First-principles data

V_O near the a-HfO2/a-SiO2 interface, 3.1 Å into the amorphous SiO2 from interface 1, at a site bonded to 2 Si by TASK (remark: one site in one model; the same calculation in HSE06 missed its lab check) => effective correlation energy U for defect charge q = +1 -0.05 eV, effective correlation energy U for defect charge q = 0 2.41 eV, effective correlation energy U for defect charge q = -1 0.51 eV
interstitial C near the interface of SiO2 with the ±c faces of 4H-SiC, 4.2 Å into the 4H-SiC from interface 1, the Si face, (0001), of 4H-SiC against SiO2, bonded to 1 C + 2 Si at charge +2, bonded to 1 C + 3 Si at charge -2 by TASK (remark: one site in one model; a lower state of another sort isn't counted; its depth differs with its charge; the same calculation in HSE06 missed its lab check) => effective correlation energy U for defect charge q = 0 0.81 eV, effective correlation energy U for defect charge q = -1 0.75 eV
self-trapped hole center in the peroxide configuration (q = +2) in amorphous In-Ga-Zn oxide (1:4:1 cation ratio), on atoms within a few Å of an O site at the top of the valence band, originally bonded to Ga at 1.80 Å, In at 2.07 Å, Zn at 2.09 Å by DD-PBE0 (remark: a learned potential made the glass; not checked against measurements, and a related check on crystals missed; a single hole may be bound too weakly; one site in one model; includes a lasting rearrangement of the glass) => effective two-electron correlation energy (U_eff) -1.71 eV
nitrogen substituting for oxygen in amorphous InGaZnO4 with a low density of 4.75 g/cm³, at an O site originally bonded to Ga at 1.84 Å, In at 2.04 Å, In at 2.11 Å by HISS (remark: a learned potential made the glass; not checked against measurements, and a related check on crystals missed; a single hole may be bound too weakly; one site in one model) => effective two-electron correlation energy (U_eff) 1.14 eV